| compound | system | functional | remark | result |
|---|---|---|---|---|
| gaseous trimethoxy(propyl)silane (Si(nPr)(OMe)3) | C atom (bonded to 3 H and C), isolated molecule | r2SCAN on r2SCAN+rVV10 geometries | - | atoms-in-molecules (AIM) charge on C in the ground state 0.11 e; Bader charge on C in the core-hole state, including the charge of the hole -1.09 e |
| gas-phase dissociative electron attachment e⁻ + Hf(NMe2)(OH) → Hf(OH) + NMe2⁻ | - | r2SCAN-D4//ωB97X-D3(BJ) | not checked against measurements | 0 K thermochemical limit for the reaction 3.23 eV |
| Al-terminated Al3Ti(110) surface with one Al atom at 4.0 Å depth replaced by Br | - | rev-vdW-DF2 | - | vertical offset of Br above the highest atoms of the clean substrate -3.95 Å; deviation of the bromine atom from the regular lattice position 0.02 Å; distance from the bromine atom to its nearest titanium neighbor 2.58 Å; distance from the bromine atom to its nearest aluminum neighbor 2.99 Å; Bader charge on Br -0.99 e; maximum host-atom displacement 0.15 Å |
| *MoBr2 → *MoBr + *Br over Mo(111) | - | RPBE//rev-vdW-DF2 | this method puts whole depositions too far uphill | ΔrE for separately adsorbed species -0.09 eV |
| the reaction TaNF3* → TaF3* + N* on N-terminated ε-TaN(10-11) | - | rev-vdW-DF2 | this method puts whole depositions too far uphill | ΔrE for separately adsorbed species 0.92 eV |
| bare NiSi(010) surface, indexed in Pnma with b as the shortest axis | inhibitor layer of butanethiol (bound by BuSH → C4H9S* + H*), slab cell with a surface area of 1.13 nm² | RPBE//r2SCAN+rVV10 | r2SCAN+rVV10 missed its lab check on layers' densities and losses; the slab has a lower form | differential reaction energy per molecule between coverages of 0 and 0.9 nm⁻² -1.03 eV; differential reaction energy per molecule between coverages of 0.9 and 1.8 nm⁻² -0.98 eV; differential reaction energy per molecule between coverages of 1.8 and 2.7 nm⁻² 0.09 eV; differential reaction energy per molecule between coverages of 2.7 and 3.5 nm⁻² -0.12 eV; differential reaction energy per molecule between coverages of 3.5 and 4.4 nm⁻² 0.19 eV; differential reaction energy per molecule between coverages of 4.4 and 5.3 nm⁻² 1.37 eV |
| Si(100)-(2×1), with one Cl on each dimer atom | etch step (*Si)2(*SiCl)Si• + IF5(g) → (*Si)2(*SiCl)SiF + IF4(g) (the dangling bond taking F from IF5), 1.18 nm² cell | HSE06-D3(BJ)//r2SCAN+rVV10 with a ωB97M-V cluster correction | not checked against measurements | ΔE_ads before reaction (negative if bound) -0.27 eV; overall reaction energy, separated reactants to separated products -1.81 eV |
| a-InGaZnO4 at a low density of 4.75 g/cm³ | O atom (bonded to 1 Ga and 2 Zn; 2.95 Å from the defect) at an O vacancy holding two H (charge 0; as two H on metals; the missing O was bonded to 1 In and 3 Zn; nearest metals Zn at 1.9 Å, In at 2.0 Å, Zn at 2.1 Å, Zn at 2.9 Å and Zn at 3.1 Å) | LAK on r2SCAN geometries | such values missed their lab check; a learned potential made the glass | oxygen-17 quadrupolar coupling C_Q 3.86 MHz |